At the r2SCAN+rVV10 level, C26H34Ag2N10O6 in P-1 shows a mean Ag Bader volume of 19.0 Å³, a mean C Bader volume of 8.4 Å³, a mean O Bader volume of 15.0 Å³, a mean N Bader volume of 15.5 Å³ and a mean H Bader volume of 5.5 Å³.
According to r2SCAN, AlBe4Fe in F-43m, #216 has a mean Fe Bader volume of 18.0 Å³, a mean Be Bader volume of 3.4 Å³ and a mean Al Bader volume of 6.5 Å³.
According to r2SCAN, HfOsSi in P-62m, #189 has a mean Hf Bader volume of 12.5 Å³, a mean Os Bader volume of 20.1 Å³ and a mean Si Bader volume of 14.1 Å³.
At the r2SCAN level, CuErPbSe3 in Pnma, #62 shows a mean Pb Bader volume of 24.7 Å³, a mean Er Bader volume of 15.3 Å³, a mean Cu Bader volume of 14.1 Å³ and a mean Se Bader volume of 29.9 Å³.
At the r2SCAN+rVV10 level, At2Sn2Te in R-3m, #166 shows a mean Sn Bader volume of 26.2 Å³, a mean Te Bader volume of 38.7 Å³ and a mean At Bader volume of 50.0 Å³.
According to r2SCAN+rVV10, Cl6Cs2HSb in Cm, #8 has a mean Cs Bader volume of 38.1 Å³, a mean Sb Bader volume of 18.9 Å³, a mean H Bader volume of 2.6 Å³ and a mean Cl Bader volume of 32.5 Å³.
At the r2SCAN level, Ba3IrO6Sc in R-3c, #167 shows a mean Ba Bader volume of 22.5 Å³, a mean Sc Bader volume of 9.1 Å³, a mean Ir Bader volume of 13.2 Å³ and a mean O Bader volume of 13.4 Å³.
According to r2SCAN, CaSn8Sr2 in C2/m, #12 has a mean Sr Bader volume of 21.6 Å³, a mean Ca Bader volume of 16.2 Å³ and a mean Sn Bader volume of 35.5 Å³.
According to r2SCAN, Fe3Si2Y in P6/mmm, #191 has a mean Y Bader volume of 14.2 Å³, a mean Fe Bader volume of 13.8 Å³ and a mean Si Bader volume of 15.2 Å³.
At the r2SCAN+rVV10 level, As4Se3Y8 in C2/m, #12 shows a mean Y Bader volume of 18.6 Å³, a mean As Bader volume of 33.5 Å³ and a mean Se Bader volume of 31.9 Å³.
According to r2SCAN, N2O6Zn in R-3, #148 has a mean Zn Bader volume of 9.2 Å³, a mean N Bader volume of 5.7 Å³ and a mean O Bader volume of 13.3 Å³.
At the r2SCAN+rVV10 level, PdAu2Bi4 in C2/m shows a mean Pd Bader volume of 19.3 Å³, a mean Au Bader volume of 24.6 Å³ and a mean Bi Bader volume of 27.8 Å³.